Calculated properties

Ba3GeO (#62) by HSE06 with spin-orbit coupling where it matters, over all directions -> mean electron effective mass 0.40 m_e
chalcopyrite BeSnAs2, carriers: electrons by HSE06 with spin-orbit coupling where it matters, over all directions -> mean electron effective mass 0.32 m_e